{"compound": "film of LaRu₂(111) [Fd3̄m] on LiO(0001) [P6₃/mmc]", "method": "r2SCAN+rVV10 with HSE06 band edges", "remark": "this method failed a lab check: a barrier's change between two metals on one substrate", "electron barrier [eV]": 2.86, "hole barrier [eV]": 1.50}
{"compound": "RhGe contact on Ge(111)", "method": "r2SCAN with HSE06 band edges", "electron barrier [eV]": 0.73, "hole barrier [eV]": -0.07}
{"compound": "Er₃Si₅ contact on Si(110), with B segregated at the interface", "method": "r2SCAN with HSE06 band edges", "remark": "this method failed its lab check; 4f levels left out", "electron barrier [eV]": 0.62, "hole barrier [eV]": 0.50}
{"compound": "Cr₃Ge contact on Ge(100)", "method": "r2SCAN with HSE06 band edges", "electron barrier [eV]": 0.52, "hole barrier [eV]": 0.13}
{"compound": "VSi₂ contact on AlP(001)", "method": "r2SCAN with HSE06 band edges", "remark": "this method failed a lab check: a barrier's change between two contacts on one III–V crystal; this method failed a lab check: a barrier's change between two nitrides or other such compounds on Si or Ge", "electron barrier [eV]": 0.66, "hole barrier [eV]": 1.59}
{"compound": "amorphous B0.7Ca0.3O1.35 on 4H-SiC", "method": "r2SCAN with hybrid band edges", "remark": "a learned potential made the glass; this method failed a lab check: barrier for electrons", "electron barrier [eV]": 1.731}
{"compound": "P6/mmm NbAu2(11-20) on Pnnm In4Se3(010)", "method": "r2SCAN+rVV10 with HSE06 band edges", "remark": "this method failed a lab check: a barrier's change between two metals on one substrate", "electron barrier [eV]": 0.15, "hole barrier [eV]": 0.48}
{"compound": "GeS monolayer contacted by Ag(111)", "method": "r2SCAN+rVV10 with HSE06 band edges", "remark": "this method failed a lab check: a barrier's change between two contacts, against spectra", "electron barrier [eV]": 0.903, "hole barrier [eV]": 1.496}
{"compound": "R-3m Bi(01-12) on Fm-3m Mg2Sn(110)", "method": "r2SCAN+rVV10 with HSE06 band edges", "remark": "this method failed a lab check: a barrier's change between two metals on one substrate", "electron barrier [eV]": 0.02, "hole barrier [eV]": 0.02}
{"compound": "W_Ti at the Ti₅Si₃(0001)/Si(111) interface", "system": "1.95×10¹⁴ atoms/cm²", "method": "r2SCAN meta-GGA", "remark": "an idealized interface; this method failed its lab check", "electron barrier [eV]": 0.47, "hole barrier [eV]": 0.31}
{"compound": "Zn contact on InP(100)", "method": "r2SCAN with HSE06 band edges", "remark": "this method failed a lab check: a barrier's change between two contacts on one III–V crystal; this method failed a lab check: a barrier's change between two nitrides or other such compounds on Si or Ge", "electron barrier [eV]": 0.30, "hole barrier [eV]": 1.04}
{"compound": "Ti3Pd5 on CdZnTe2(110)", "method": "r2SCAN with HSE06 band edges", "remark": "this method failed its lab check", "electron barrier [eV]": 0.41, "hole barrier [eV]": 1.07}
{"compound": "film of Nb₃Ge(110) [Pm3̄n] on InAs(110) [F4̄3m]", "method": "r2SCAN+rVV10 with HSE06 band edges", "remark": "this method failed a lab check: a barrier's change between two metals on one substrate", "electron barrier [eV]": -0.10, "hole barrier [eV]": 0.39}
{"compound": "P63/mmc Ti2AlN(0001) on P63/m Ca5P3O12F(0001)", "method": "r2SCAN+rVV10 with HSE06 band edges", "remark": "this method failed a lab check: a barrier's change between two metals on one substrate", "electron barrier [eV]": 2.02, "hole barrier [eV]": 5.53}
{"compound": "film of Ti₂GaC(101̄0) [P6₃/mmc] on Te(101̄0) [P3₁21]", "method": "r2SCAN+rVV10 with HSE06 band edges", "remark": "this method failed a lab check: a barrier's change between two metals on one substrate", "electron barrier [eV]": 0.19, "hole barrier [eV]": 0.22}
{"compound": "Cr(110) on Zr-ended CaZrO3(010) (orthorhombic perovskite structure)", "method": "r2SCAN+rVV10 with HSE06 band edges", "electron barrier [eV]": 1.59}
{"compound": "CaSi contact on AlGaSb₂(001)", "method": "r2SCAN with HSE06 band edges", "remark": "this method failed a lab check: a barrier's change between two contacts on one III–V crystal; this method failed a lab check: a barrier's change between two nitrides or other such compounds on Si or Ge", "electron barrier [eV]": 0.25, "hole barrier [eV]": 0.60}
{"compound": "VPd₃ contact on Ge(100)", "method": "r2SCAN with HSE06 band edges", "remark": "this method failed its lab check", "electron barrier [eV]": 0.60, "hole barrier [eV]": 0.06}
{"compound": "TaB₂ contact on c-BN(001)", "method": "r2SCAN with HSE06 band edges", "remark": "this method failed its lab check", "electron barrier [eV]": 2.86, "hole barrier [eV]": 2.92}
{"compound": "Sc₃CoC₄ contact on CdS(0001)", "method": "r2SCAN with HSE06 band edges", "remark": "this method failed its lab check", "electron barrier [eV]": -0.05, "hole barrier [eV]": 2.21}
{"compound": "film of Fe₃Al₂Si₄(001) [Cmcm] on ZrSe₃(101) [P2₁/m]", "method": "r2SCAN+rVV10 with HSE06 band edges", "remark": "this method failed a lab check: a barrier's change between two metals on one substrate", "electron barrier [eV]": 0.74, "hole barrier [eV]": 0.21}
{"compound": "film of IrO₂(110) [P4₂/mnm] on K₂PdCl₄(001) [P4/mmm]", "method": "r2SCAN+rVV10 with HSE06 band edges", "remark": "this method failed a lab check: a barrier's change between two metals on one substrate", "electron barrier [eV]": 2.17, "hole barrier [eV]": 0.88}
{"compound": "film of MnAl(001) [P4/mmm] on MgAl₂O₄(100) [Fd3̄m]", "method": "r2SCAN+rVV10 with HSE06 band edges", "remark": "this method failed a lab check: a barrier's change between two metals on one substrate", "electron barrier [eV]": 2.59, "hole barrier [eV]": 4.68}
{"compound": "W on SiGe(001)", "method": "r2SCAN with HSE06 band edges", "electron barrier [eV]": 0.69, "hole barrier [eV]": 0.34}
{"compound": "Zr₂Ni contact on O-terminated diamond(110)", "method": "r2SCAN with HSE06 band edges", "remark": "this method failed its lab check", "electron barrier [eV]": 3.29, "hole barrier [eV]": 2.00}
{"compound": "TaGe₂ contact on GaAs(100)", "method": "r2SCAN with HSE06 band edges", "remark": "this method failed a lab check: a barrier's change between two contacts on one III–V crystal; this method failed a lab check: a barrier's change between two nitrides or other such compounds on Si or Ge", "electron barrier [eV]": 0.62, "hole barrier [eV]": 0.60}
{"compound": "Pmmn Ag3Sn(001) on P-421m BaTe3(101)", "method": "r2SCAN+rVV10 with HSE06 band edges", "remark": "this method failed a lab check: a barrier's change between two metals on one substrate", "electron barrier [eV]": 0.36, "hole barrier [eV]": 1.02}
{"compound": "film of V₂B₃(010) [Cmcm] on ZnTe(110) [F4̄3m]", "method": "r2SCAN+rVV10 with HSE06 band edges", "remark": "this method failed a lab check: a barrier's change between two metals on one substrate", "electron barrier [eV]": 0.97, "hole barrier [eV]": 1.06}
{"compound": "RhO₂ contact on 6H-SiC(0001̄)", "method": "r2SCAN with HSE06 band edges", "remark": "this method failed its lab check", "electron barrier [eV]": 1.71, "hole barrier [eV]": 1.20}
{"compound": "Re contact on Ge(100)", "method": "r2SCAN with HSE06 band edges", "electron barrier [eV]": 0.59, "hole barrier [eV]": 0.06}
{"compound": "P42/mnm TaO2(100) on P2/c ScTaO4(010)", "method": "r2SCAN+rVV10 with HSE06 band edges", "remark": "this method failed a lab check: a barrier's change between two metals on one substrate", "electron barrier [eV]": 0.96, "hole barrier [eV]": 4.83}
{"compound": "Nb₃In contact on 4H-SiC(0001̄)", "method": "r2SCAN with HSE06 band edges", "remark": "this method failed its lab check", "electron barrier [eV]": 1.73, "hole barrier [eV]": 1.41}